DFT results

cubic IrCaGe₃ [Pm3̄n], (100) slab; DFT (r2SCAN); surface energy γ 0.9 J m-2
HfTi2In2C2 [R-3m]; DFT (r2SCAN); density 7.98 g/cc; formation energy with respect to competing phases 39 meV atom⁻¹; cohesive energy 5.84 eV per atom; electronic density of states at the Fermi level N(E_F) 0.41 per eV per atom